Ba3Pd2Au4 (space group C2/m) by r²SCAN -> mean Bader basin volume (Ba) 26.3 Å³, mean Bader basin volume (Pd) 26.2 Å³, mean Bader basin volume (Au) 29.3 Å³
CsNaZrTe3 (space group Cmcm) by r²SCAN+rVV10 -> electrons per atom (filled shells, Cs 5p) 6.0, band centre from the valence band top (filled shells, Cs 5p) -8.45 eV, electrons per atom (filled shells, Zr 4d) 2.8, electrons per atom (filled shells, Te 5s) 1.8, band centre from the valence band top (filled shells, Te 5s) -10.11 eV, electrons per atom (filled shells, Te 5p) 4.8